First-principles data

Calculations on a free-standing 3.02 nm thick (0001) film of MoP (space group P-6m2) (19 atomic layers, both faces Mo-terminated, with 5.5 H atoms/nm² adsorbed in an ordered layer on the top face) with PBEsol on rescaled r2SCAN geometries (remark: this method missed its lab check on elements' work functions) yield a work function (mean of the top and bottom faces) of 4.24 eV.
Calculations on a suspended (101)-oriented film, 0.44 nm in thickness, of Al₃Zr (zirconium trialuminide) (space group I4/mmm, no. 139) (D023, 9 atomic planes, Al on top and bottom, termination cut 0.49 Å over the next Al layer) with RPBE on rescaled r2SCAN geometries (remark: this method missed its lab check on elements' work functions; the relaxation wasn't fully converged) yield a work function of 4.21 eV.
With PBEsol on rescaled r2SCAN geometries, we obtain for a suspended (100)-oriented film, 0.45 nm in thickness, of AlOs (space group Pm3̄m, no. 221) (3-atomic-layer slab with two Al-terminated surfaces) (remark: this method missed its lab check on elements' work functions; the relaxation wasn't fully converged) a work function of 3.72 eV.
With PBEsol on rescaled r2SCAN geometries, we obtain for a free-standing 0.45 nm diameter [100] nanowire of Pt2Si (space group I4/mmm) (4 atoms per repeat, as Pt2Si2) (remark: this method missed its lab check on elements' work functions) a work function of 5.07 eV.
Calculations on a free-standing 0.61 nm diameter [0001] nanowire of Cu2Al3 (space group P-3m1) (10 atoms per repeat, as Al6Cu4) with r2SCAN meta-GGA (remark: this method missed its lab check on elements' work functions; partly reconstructed from the ideal cut; counted from a Fermi level inside its gap) yield a work function of 4.28 eV.
With rev-vdW-DF2, we obtain for CH₂CHCH₂ adlayer on the Ir(100) surface (surface cell area 1.19 nm²) (remark: at best metastable in rev-vdW-DF2; a forced packing, past saturation) a work function (5.9 per nm²) of 4.24 eV and a mean Bader charge per adsorbate (5.9 per nm²) of -0.21 e.
With rev-vdW-DF2, we obtain for an adlayer of CN on Al/Ru-terminated RuAl(110) (1.01 nm² cell) a work function (1.0 per nm²) of 5.07 eV, a mean Bader charge per adsorbate (1.0 per nm²) of -1.24 e, a work function (3.0 per nm²) of 5.64 eV, a mean Bader charge per adsorbate (3.0 per nm²) of -1.02 e, a work function (3.9 per nm²) of 5.77 eV and a mean Bader charge per adsorbate (3.9 per nm²) of -1.03 e.
Calculations on a free-standing 3.9 nm thick (100) film of PtAl (space group P213) (32 atomic layers, both faces Al/Pt-terminated and cut 0.92 Å above the next Al/Pt layer) with r2SCAN meta-GGA (remark: this method missed its lab check on elements' work functions) yield a work function of 4.52 eV.
Calculations on an adlayer of dmap on Al-terminated NiAl(100) (1.49 nm² cell, dmap: 1-dimethylamino-2-propoxide) with rev-vdW-DF2 yield a work function (2.7 per nm²) of 2.10 eV, a mean Bader charge per adsorbate (2.7 per nm²) of -1.06 e, a work function (3.3 per nm²) of 2.72 eV, a mean Bader charge per adsorbate (3.3 per nm²) of -0.97 e, a work function (4.0 per nm²) of 2.52 eV and a mean Bader charge per adsorbate (4.0 per nm²) of -0.97 e.
Calculations on a freestanding [001]-oriented nanowire, 0.98 nm in diameter, of AlCu₃ (space group Pmmn, no. 59) (repeat unit Al₇Cu₂₁ (28 atoms), axes chosen so that a is shorter than b) with r2SCAN meta-GGA (remark: this method missed its lab check on elements' work functions) yield a work function of 4.49 eV.
Calculations on a freestanding [110]-oriented nanowire, 1.58 nm in diameter, of NbP (niobium phosphide) (space group I4₁md, no. 109) (58 atoms/cell, cell formula Nb₂₉P₂₉) with PBEsol on rescaled r2SCAN geometries (remark: this method missed its lab check on elements' work functions; partly reconstructed from the ideal cut) yield a work function of 4.21 eV.
With PBEsol on rescaled r2SCAN geometries, we obtain for a suspended (111)-oriented film, 1.78 nm in thickness, of OsSi (osmium monosilicide) (space group Pm3̄m, no. 221) (21-atomic-layer slab with two Si-terminated surfaces) (remark: this method missed its lab check on elements' work functions) a work function of 5.05 eV.
With RPBE//r2SCAN+rVV10, we obtain for initially bare Au(100), after adsorbing 3.0 I per nm² (1.34 nm² cell) (remark: r2SCAN+rVV10 missed its lab check on level shifts) a work function of 4.90 eV and a change in work function from the unmodified surface of 0.05 eV.
Calculations on a suspended (100)-oriented film, 1.06 nm in thickness, of TiN (titanium nitride) (space group Fm3̄m, no. 225) (thickness: 5 atomic layers, adsorbate: H (ordered, top side only), coverage: 5.6 atoms/nm²) with r2SCAN meta-GGA (remark: this method missed its lab check on elements' work functions; the adsorbed layer is unstable against desorbing as molecules) yield a work function (mean of the top and bottom faces) of 4.08 eV.
With r2SCAN meta-GGA, we obtain for a freestanding [110]-oriented nanowire, 1.57 nm in diameter, of TaP (tantalum phosphide) (space group I4₁md, no. 109) (58 atoms/cell, cell formula Ta₂₉P₂₉) (remark: this method missed its lab check on elements' work functions; partly reconstructed from the ideal cut; magnetic here, unlike the bulk, perhaps spuriously) a work function of 4.20 eV.
Calculations on F-covered Nb(110) at a coverage of 6.5 F atoms/nm², starting from the clean surface (0.92 nm² surface cell) with rev-vdW-DF2//r2SCAN+rVV10 (remark: r2SCAN+rVV10 missed its lab check on level shifts) yield a work function of 4.65 eV and a change in work function from the unmodified surface of -0.07 eV.
Calculations on a freestanding [111]-oriented nanowire, 0.58 nm in diameter, of AlSc (space group Pm3̄m, no. 221) (8 atoms/cell, cell formula Al₄Sc₄) with RPBE on rescaled r2SCAN geometries (remark: this method missed its lab check on elements' work functions; partly reconstructed from the ideal cut) yield a work function of 2.98 eV.
With RPBE on rescaled PBEsol geometries, we obtain for a suspended (111)-oriented film, 0.2 nm in thickness, of Ni (nickel) (space group Fm3̄m, no. 225) (1-atom-thick layer) (remark: this method missed its lab check on elements' work functions) a work function of 5.14 eV.
Calculations on a free-standing 1.03 nm diameter [10-10] nanowire of Pd2Al3 (space group P-3m1) (38 atoms per repeat, as Al22Pd16) with RPBE on rescaled r2SCAN geometries (remark: this method missed its lab check on elements' work functions) yield a work function of 4.23 eV.
Calculations on layer of H adatoms on the (100) surface of Rh (surface cell area 1.16 nm²) with rev-vdW-DF2 yield a work function (0.9 per nm²) of 5.41 eV, a mean Bader charge per adsorbate (0.9 per nm²) of -0.16 e, a work function (2.6 per nm²) of 5.47 eV, a mean Bader charge per adsorbate (2.6 per nm²) of -0.15 e, a work function (5.2 per nm²) of 5.56 eV and a mean Bader charge per adsorbate (5.2 per nm²) of -0.14 e.
Calculations on a freestanding [21̄1̄0]-oriented nanowire, 0.74 nm in diameter, of Re (rhenium) (space group P6₃/mmc, no. 194) (periodic cell containing 8 atoms) with RPBE on rescaled r2SCAN geometries (remark: this method missed its lab check on elements' work functions; partly reconstructed from the ideal cut) yield a work function of 4.48 eV.
Calculations on a suspended (111)-oriented film, 0.35 nm in thickness, of AuAl₂ (purple plague) (space group Fm3̄m, no. 225) (3 atomic planes, both surfaces ending in Al 0.87 Å above the adjacent Au plane as cut) with PBEsol on rescaled r2SCAN geometries (remark: this method missed its lab check on elements' work functions) yield a work function of 4.21 eV.
With r2SCAN+rVV10, we obtain for initially bare NbN(100), after replacing 5.2 N per nm² by O (0.78 nm² cell) (remark: the slab may be too thin) a work function of 4.54 eV and a change in work function from the unmodified surface of 1.36 eV.
Calculations on a suspended (110)-oriented film, 1.87 nm in thickness, of TaN (tantalum nitride) (space group Fm3̄m, no. 225) (12-atomic-layer-thick film) with PBEsol on rescaled r2SCAN geometries (remark: this method missed its lab check on elements' work functions) yield a work function of 4.19 eV.